Calculations on ordered Ga₀.₈Al₀.₂As [Cm] with DFT (PBEsol) (remark: doubtful: it relaxed to a cell whose proportions differ from the given one's by over 8%) yield an isotropic aggregate V_S of 2.901 km s⁻¹ and a Debye characteristic temperature from elastic data of 337.4 K.

Calculations on the (110) surface of zincblende iron mononitride [F4̄3m] (film 9.0 angstroms in thickness) with DFT (PBE) yield an E_vac − E_F of 5.03 eV.